First-principles data

Formula  System  Theory  Remark  Result
the reaction CH3C(CH2)(CH3)N* → CH3C(CH2)CH3* + N* on Si-terminated Mo3Si(110)  -  optB88-vdW//rev-vdW-DF2  the same calculation in rev-vdW-DF2 missed its lab check  intrinsic activation energy of the surface step, from the adsorbed reactant 1.02 eV
CH₃CH₂CH₂C* → CH₃CH₂CHC* + H* on Mo(110)  -  r²SCAN+rVV10//rev-vdW-DF2  the same calculation in rev-vdW-DF2 missed its lab check  intrinsic activation energy of the surface step, from the adsorbed reactant 0.41 eV
reaction Co(cyclo[CCHCHCHCH])* → Co* + cyclo[CCHCHCHCH]* on Co/Si-terminated CoSi(100) precovered with 15.4 Si per nm²  cell cross-section 1.17 nm^2  r²SCAN+rVV10//rev-vdW-DF2  the same calculation in rev-vdW-DF2 missed its lab check on clean surfaces' barriers; the surface itself rearranges; the barrier may be too high, as the path starts above the reactants' lowest state; the saddle has no imaginary mode on a rigid slab; the slab's lower magnetic state isn't used  intrinsic activation energy of the surface step, from the adsorbed reactant 1.96 eV
the reaction C2H5* → C2H4* + H* on Si/Ti-terminated Ti5Si3(0001)  -  optB88-vdW//rev-vdW-DF2  the same calculation in rev-vdW-DF2 missed its lab check; the program warned about an electronic state; the barrier may be too low, as DFT didn't follow the whole path  intrinsic activation energy of the surface step, from the adsorbed reactant 0.88 eV
the reaction SiH3OH* → SiH3* + OH* on W(110)  -  RPBE//rev-vdW-DF2  it probably has a faster way to split  intrinsic activation energy of the surface step, from the adsorbed reactant 0.65 eV; TS energy vs. gas-phase reactant -1.54 eV
reaction Rh(acac)(cod)* → Rh(acac)* + cod* on Rh(211) precovered with 11.2 H per nm²  1.78 nm² cell, acac: acetylacetonate, cod: 1,5-cyclooctadiene  RPBE//rev-vdW-DF2  a lower path may have been missed; only an estimate, as no saddle converged; the reactant is unbound in this method, so this means little  intrinsic activation energy of the surface step, from the adsorbed reactant 0.80 eV
CH₃CH₂CH₂CH* → CH₃CH₂CH₂C* + H* on Ir(211)  -  rev-vdW-DF2  this method missed its lab check  intrinsic activation energy of the surface step, from the adsorbed reactant 0.32 eV
C₆H₆* → cyclo[CCHCHCHCHCH]* + H* on the Ru(10-11) surface  -  rev-vdW-DF2  this method missed its lab check  intrinsic activation energy of the surface step, from the adsorbed reactant 0.57 eV; TS energy vs. gas-phase reactant -2.10 eV
CH₃C* → CH₃* + C* on Si-terminated NbSi₂(10-12)  -  r²SCAN+rVV10//rev-vdW-DF2  the same calculation in rev-vdW-DF2 missed its lab check; the surface itself rearranges  intrinsic activation energy of the surface step, from the adsorbed reactant 2.29 eV
the reaction AlH(CH3)F* → AlH(CH3)* + F* on Al-terminated Al3Ta(110)  -  optB88-vdW//rev-vdW-DF2  the same calculation in rev-vdW-DF2 missed its lab check; the top lies below the separated reactants or products  intrinsic activation energy of the surface step, from the adsorbed reactant 0.60 eV; TS energy vs. gas-phase reactant -1.40 eV
H loss from CH₂NH* to give CH₂N* and H* on Si-terminated C49-TiSi₂(021) (a axis shortest, b axis longest)  -  r²SCAN+rVV10//rev-vdW-DF2  the same calculation in rev-vdW-DF2 missed its lab check; the surface itself rearranges  intrinsic activation energy of the surface step, from the adsorbed reactant 0.99 eV
reaction CH₂NH(a) → CH₂N(a) + H(a) on IrSi(011), Si termination, b < a < c axis convention  -  rev-vdW-DF2  this method missed its lab check  intrinsic activation energy of the surface step, from the adsorbed reactant 1.06 eV; TS energy vs. gas-phase reactant -0.63 eV
reaction Rh(acac)(CO)2* → Rh(CO)2* + acac* on Al/Rh-terminated RhAl(110)  acac: acetylacetonate  optB88-vdW//rev-vdW-DF2  the same calculation in rev-vdW-DF2 missed its lab check; the barrier may be too low, as DFT didn't follow the whole path  intrinsic activation energy of the surface step, from the adsorbed reactant 0.24 eV; TS energy vs. gas-phase reactant -2.45 eV
the reaction AlH2(N(CH3)2)* → AlH2* + N(CH3)2* on Al-terminated θ-CuAl2(001)  -  RPBE//rev-vdW-DF2  -  intrinsic activation energy of the surface step, from the adsorbed reactant 0.82 eV; TS energy vs. gas-phase reactant -0.60 eV
reaction Al(acac)(CH3)* → Al(acac)* + CH3* on Al/Ni-terminated NiAl(110)  acac: acetylacetonate  rev-vdW-DF2  this method missed its lab check  intrinsic activation energy of the surface step, from the adsorbed reactant 0.88 eV
reaction Ni(Me-amd)2* → Ni(Me-amd)* + Me-amd* on Ni-terminated δ-Ni2Si(100) (axes b < a < c) precovered with 6.4 CH3 per nm²  1.57 nm² cell, Me-amd: N,N'-dimethylacetamidinate  rev-vdW-DF2  this method missed its lab check on clean surfaces' barriers; the surface itself rearranges; the layer rearranges into a higher form than its reference, and a lower one may exist; the barrier may be too high, as the path starts above the reactants' lowest state; the saddle has no imaginary mode on a rigid slab; DFT didn't follow the whole path; the saddle is mainly another motion than the bond's breaking  intrinsic activation energy of the surface step, from the adsorbed reactant 0.74 eV
the reaction CH2CH* → CH2* + CH* on Pt(111)  -  RPBE//rev-vdW-DF2  -  intrinsic activation energy of the surface step, from the adsorbed reactant 1.60 eV
reaction Sc(CH3CH(CH2)CH3)Cl2* → Sc(CH3C(CH2)CH3)Cl2* + H* on Al/Sc-terminated Al3Sc(111)  -  optB88-vdW//rev-vdW-DF2  the same calculation in rev-vdW-DF2 missed its lab check; the barrier may be too low, as DFT didn't follow the whole path  intrinsic activation energy of the surface step, from the adsorbed reactant 0.55 eV
surface reaction CH₃CCH* → CH₃CC* + H* on the Si-terminated MnP-type RhSi(011) surface (axes b < a < c)  -  rev-vdW-DF2  this method missed its lab check  intrinsic activation energy of the surface step, from the adsorbed reactant 1.18 eV; TS energy vs. gas-phase reactant -0.91 eV
splitting of surface-bound PO into adsorbed oxygen and phosphorus atoms on Si-terminated CoSi₂(111)  -  optB88-vdW//rev-vdW-DF2  the same calculation in rev-vdW-DF2 missed its lab check  intrinsic activation energy of the surface step, from the adsorbed reactant 0.85 eV
loss of one H atom from adsorbed CH₃CHCH₂ to the surface, forming CH₃CHCH* and H*, on Si-terminated TaSi₂(10-12)  -  rev-vdW-DF2  this method missed its lab check  intrinsic activation energy of the surface step, from the adsorbed reactant 0.72 eV; TS energy vs. gas-phase reactant -0.30 eV
the reaction Si2H6* → SiH3SiH2* + H* on Cu(111)  -  rev-vdW-DF2  this method missed its lab check; an adsorbate has partly split; it probably has a faster way to split  intrinsic activation energy of the surface step, from the adsorbed reactant 0.13 eV
bond scission of adsorbed RuH(PF₃)₂ that gives RuH(PF₃)* and PF₃* on the Al-terminated (100) surface of RuAl  -  optB88-vdW//rev-vdW-DF2  the same calculation in rev-vdW-DF2 missed its lab check; only an estimate, as no saddle converged  intrinsic activation energy of the surface step, from the adsorbed reactant 1.94 eV
CHOH(a) → HCO(a) + H(a) on TiN(100)-N/Ti  -  r²SCAN+rVV10//rev-vdW-DF2  the same calculation in rev-vdW-DF2 missed its lab check  intrinsic activation energy of the surface step, from the adsorbed reactant 0.51 eV